Simulation summary

* the reaction CH3* → CH2* + H* on Rh(211) precovered with 7.5 CH3 per nm², 1.07 nm² cell: rev-vdW-DF2 (remark: not checked against measurements; an adsorbed state may be short-lived) reaction energy (each species adsorbed separately) -0.25 eV